Simulation summary

Compound  Symmetry  Method  Result
cubic NbV  Pm-3m, No. 221  r2SCAN  surface energy of the lowest termination of the easiest face 2.19 J/m²; work function of the lowest termination of the easiest face 4.72 eV
cubic NbNi2(311) slab  Fd-3m, No. 227  r2SCAN  surface energy 2.55 J/m2